Calculated properties

reaction of Al(CH3)2Cl with SiH2Cl2 to form Al(SiHCl2)(CH3)2 and HCl in the gas phase by CCSD(T)//ωB97X-D3(BJ) (remark: not checked against measurements) -> activation enthalpy at 298 K (from separated reactants, singlet path) 173.5 kJ/mol
gas-phase reaction CdMe2 + HF → CdMeF + CH4 by r²SCAN-D4//PBE0-D3(BJ) (remark: not checked against measurements; the barrier from the reactants' complex may be much higher) -> activation enthalpy at 298 K (one step, from separated reactants) 16.7 kJ/mol
the gas-phase abstraction SiH2Cl2 + CH3 → SiHCl2 + CH4 by CCSD(T)//ωB97X-D3(BJ) (remark: the same calculation in ωB97M-V missed its lab check on activation energies) -> activation enthalpy at 298 K (from separated reactants, doublet path) 31.6 kJ/mol
the gas-phase reaction Si2Cl6 + HF → SiFCl3 + SiHCl3 by CCSD(T)//PBE0-D3(BJ) (remark: not checked against measurements; the barrier from the reactants' complex may be much higher) -> activation enthalpy at 298 K (one step, from separated reactants) 186.9 kJ/mol
the gas-phase abstraction Ru(CH3)Cp(CO)2 + H → Ru(CH2)Cp(CO)2 + H2 by PBE0-D3(BJ)//ωB97X-D3(BJ) (remark: the same calculation in ωB97M-V missed its lab check on activation energies) -> activation enthalpy at 298 K (from separated reactants, doublet path) 12.5 kJ/mol
the gas-phase reaction Si3H8 + H2O → SiH(SiH3)2(OH) + H2 by CCSD(T)//PBE0-D3(BJ) (remark: not checked against measurements; the barrier from the reactants' complex may be much higher) -> activation enthalpy at 298 K (one step, from separated reactants) 158.5 kJ/mol
abstraction reaction ZnCl2 + SiCl3 → ZnCl + SiCl4 in the gas phase by ωB97M-V//ωB97X-D3(BJ) (remark: this method missed its lab check on activation energies) -> activation enthalpy at 298 K (from separated reactants, doublet path) 13.8 kJ/mol
gas-phase reaction Ru(chd)(CO)2 + Si(NH2)(OSiH3)3 → RuH(NHSi(OSiH3)3)(chd)(CO)2, second reactant: a molecular model of an amino group on oxide; surface modeled: silicon oxynitride; chd: 1,3-cyclohexadiene by PW6B95-D3(BJ)//ωB97X-D3(BJ) (remark: not checked against measurements) -> activation enthalpy at 298 K (from separated reactants, singlet path) 65.9 kJ/mol